DFT results

Calculations on ZnO(10-10)-supported Co_4 (clean surface, wurtzite phase) (lowest-energy non-flat-lying structure) with r2SCAN+rVV10 yield a shortest Co-Co distance in the cluster of 2.23 Å, a nearest-neighbour distance to surface O of 1.86 Å, a total Bader charge of the cluster of 0.62 e, a net Hirshfeld spin moment of the cluster of 8.0 Bohr magnetons and an E_adh, frozen free-cluster reference (positive = bound) of 5.38 eV. With r2SCAN+rVV10, we obtain for a 4-atom Co cluster on bare monoclinic WO3(001) (lowest flat-lying form) a shortest Co-Co distance in the cluster of 2.17 Å, a nearest-neighbour distance to surface O of 1.83 Å, a total Bader charge of the cluster of 2.08 e, a net Hirshfeld spin moment of the cluster of 8.6 Bohr magnetons and an E_adh, frozen free-cluster reference (positive = bound) of 7.36 eV.